With PBEsol ΔSCF on r2SCAN+rVV10 geometries, we obtain for a surface Hf atom (bonded to 5 O and N, and to N of the adsorbate; 1.2 Å below the adsorbate-free surface's top heavy atom) beside intact adsorbed N2H4 on aminated m-HfO2(001) (3.8 μ-NH2 nm⁻², 3.8 μ-OH nm⁻²) (adsorption density 0.95 nm⁻²) (remark: its lab check passed, but had no case like this; the surface is metastable, as it has a lower form; less sure for a transition metal in a compound) a core-level Hf 4f7/2 binding-energy shift (relative to the substrate's own line) of -0.19 eV.

With HSE06 ΔSCF on r2SCAN+rVV10 geometries, we obtain for a Hf atom (in C11H22HfN3; bonded to 3 N and 5 C, and to N of the surface) of reacted HfCp(NMe2)3 (split into C11H22HfN3 (on N and Si) and H (on N)) on adsorbate-free β-Si3N4(0001) (adsorption density 0.67 nm⁻²) (remark: not checked against measurements; the surface is metastable, as it has a lower form; other products may be lower; less sure for a transition metal in a compound) a core-level Hf 4f7/2 binding-energy shift (relative to Hf bonded to 3 N and 5 C in gaseous HfCp(NMe2)3) of 1.70 eV.

Calculations on a Hf atom (in C12H33HfN4; bonded to 4 N, and to 2 O of the surface) of reacted Hf(NEtMe)4 (turned into C12H33HfN4 (with H from the slab, on Ga and O)) on amorphous InGaZnO4 with 6.9 OH per nm² (coverage 0.43 per nm²) with PBEsol ΔSCF on r2SCAN+rVV10 geometries (remark: not checked against measurements; one small patch, and a learned potential made the glass; the surface is metastable, as it has a lower form; other products may be lower; less sure for a transition metal in a compound) yield a core-level Hf 4f7/2 binding-energy shift (relative to Hf bonded to 4 N in gaseous Hf(NEtMe)4) of 0.09 eV.

Calculations on a Hf atom (bonded to 4 N, and to As of the surface) of intact adsorbed Hf(NMe2)4 on clean (110) surface of GaAs (adsorption density 0.74 nm⁻²) with HSE06 ΔSCF on r2SCAN+rVV10 geometries (remark: not checked against measurements; less sure for a transition metal in a compound) yield a core-level Hf 4f7/2 binding-energy shift (relative to Hf bonded to 4 N in gaseous Hf(NMe2)4) of 0.76 eV.